Calculated properties

We ran r2SCAN on Cd<sub>7</sub>MgSSe<sub>7</sub> in P3m1 (-1% (0001) biaxial strain) and found that its energy relative to the unstrained cell is 1.473 meV/atom and its mean in-plane stress, positive in tension is -0.849 GPa.